| Crystal | Symmetry | Theory | Result |
|---|---|---|---|
| RbSnMoF6 | No. 74 | r²SCAN+U | sizes of spin moments (with spin-orbit coupling, Mo) 1.72 μB |
| Ba2PbOsO6 | No. 2 | r2SCAN | sizes of spin moments (with spin-orbit coupling, Os) 0.85 μB; net spin moment (with spin-orbit coupling) 1.90 μB per formula unit |